DFT results

anatase TiO₂ (112) (bulk I41/amd, free-standing slab, 6 cation layers) (double-sided HCl adsorption, 1 per side per 29 Å² cell) was studied in one-shot HSE06 on r2SCAN+rVV10 orbitals and geometries (remark: not checked against measurements; these methods wrongly put other TiO2 phases below rutile), where its energy relative to the bulk rutile (P42/mnm) phase and free HCl at 0 K equals 5.0 meV per cation and its energy of the crystal that it was cut from relative to the bulk rutile (P42/mnm) phase equals -90.5 meV per cation.